When hydroxylated monoclinic HfO<sub>2</sub>(001) with 7.6×10¹⁴ bridging OH/cm², after adsorbing 7.6×10¹⁴ HF/cm² (1.05 nm² cell) is calculated with HSE06//r2SCAN+rVV10 (remark: a rebuilt layer, which a real surface needn't reach), the HOMO level of the slab relative to vacuum is -7.54 eV and the LUMO energy of the slab with respect to the vacuum level is -1.64 eV.

When the reaction Si-H* + AlMe3 → Si-AlMe2* + CH4 (ligand exchange on a hydrogen-ended surface) on Si(111), with one H on each top Si atom (1.15 nm² cell) is calculated with r2SCAN+rVV10 (remark: its k-points omit Γ, so the gap may be too wide), the energy of the slab's highest occupied state with respect to vacuum prior to reaction is -5.05 eV, the lowest unoccupied energy level of the starting slab with respect to vacuum is -3.62 eV and the ε<sub>HOMO</sub> of the product slab relative to the vacuum level after removal of any volatile product is -4.80 eV.

When the etch step (*N)2(*NH)SiCl + HF(g) → (*N)2(*NH)SiF + HCl(g) (HF replacing Cl) on (0001) face of beta-Si<sub>3</sub>N<sub>4</sub> carrying 6.0 NH<sub>2</sub> and 6.0 NH groups per square nanometer (1.50 nm² cell) is calculated with r2SCAN+rVV10, the position of the slab's highest occupied electronic level after the step and loss of any gaseous product (vacuum level set to zero) is -4.42 eV, the vacuum-referenced energy of the slab's lowest unoccupied state after reaction and desorption of any volatile product is -0.56 eV and the post-reaction outward dipole of the simulation cell minus that of the pre-reaction surface (any gas-phase product excluded) is 0.07 e Å.

When the etch step (*O)SiF3 + CF2(g) → SiF3-CF2-*O (CF2 inserting into the Si-O back bond; once the site has reacted with 1 HF) on amorphous SiO2 with 4.1 F per nm² (at a site with one Si that starts bonded to F at 1.56, F at 1.57, F at 1.57 and O at 1.61 Å, whose 1.61 Å bond breaks, 1.45 nm² cell) is calculated with r2SCAN+rVV10 (remark: one edge is a state of the slab's back; one patch of a glass that a learned potential made; one site of one small amorphous model; the surface is metastable, as it has a lower form), the energy of the highest occupied state of the initial slab, referenced to vacuum is -8.87 eV and the pre-reaction lowest unoccupied energy level of the slab with respect to vacuum is -2.41 eV.

We ran r2SCAN+rVV10 on the reaction O-H* + HfCl4 → O-HfCl3* + HCl (first ligand exchange) on hydroxylated α-Al2O3(0001), with 5.1 terminal OH and 5.1 bridging OH per nm² (1.37 nm² cell) and found that its energy of the slab's highest occupied state with respect to vacuum prior to reaction is -7.48 eV, its lowest unoccupied energy level of the starting slab with respect to vacuum is -1.76 eV and its outward dipole moment of the cell at the transition state relative to the unreacted surface is -0.20 e Å.